When YPd2Al3 (space group No. 191) is calculated with PBEsol, the elastic constant C33 is 257.6 GPa, the elastic constant C44 is 71.77 GPa, the Poisson's ratio (Voigt–Reuss–Hill average) is 0.262, the longitudinal wave speed cL in a polycrystal is 5.938 km/s, the polycrystalline transverse sound velocity is 3.373 km/s and the elastic-constant Debye temperature TD is 432.6 K.
We ran TM on Zr2TiRh3 (space group No. 71) and found that its DOS near EF (about ±0.2 eV) is 0.492 states/eV per atom.
We ran r2SCAN-L on NiBiNO (space group No. 129) (at 12 GPa) and found that its atomic volume is 12.4 A^3/atom.
When Be2Si2BiAs3 (space group C2) is calculated with SevenNet-l3i5 (machine-learned potential), the heat of formation is -0.02 eV atom⁻¹.
When BaHfAs2O8 (space group No. 164) (on the lattice of BaHfP2O8) is calculated with LMBJ, the calculated direct gap Eg,dir is 6.864 eV.
We ran HSE06 on NbWMn4 (space group No. 164) (+2% biaxial strain in the (0001) plane) (remark: doubtful: the average over energy may be far from the value at the Fermi level itself, and can even change the other way) and found that its DOS near EF (about ±0.4 eV) is 0.844 states/eV per atom.
When Ir5Ni2Si2Ge2 (space group No. 156) is calculated with PBEsol, the heat of formation is -0.27 eV atom⁻¹.
When Hf2InGe (space group No. 123) is calculated with RPA@PBEsol (remark: doubtful: it includes the strain energy of another functional's geometry), the heat of formation is -0.29 eV atom⁻¹.